Calculated properties

r2SCAN with HSE06 band edges run on B-Nb2O5 (C2/c), C on Nb's site, with the pure elements as reservoirs (remark: not checked against measurements) finished: energy of defect formation with the Fermi level at the gap centre = 7.84 eV, ground-state defect charge for E_F − E_V = E_g/2 = -1 e
r2SCAN+rVV10 with HSE06 band edges run on cadmoselite (CdSe), Cu_i, atoms exchanged with reservoirs of the pure elements (remark: a lower state may be missing; not checked against measurements) finished: energy of defect formation with the Fermi level at the gap centre = 0.67 eV, ground-state defect charge for E_F − E_V = E_g/2 = 1 e